{"compound": "σ-Ta2Al", "space_group": "P42/mnm", "system": "at 7.5 GPa", "method": "r2SCAN", "volume [Å³ per atom]": 16.4}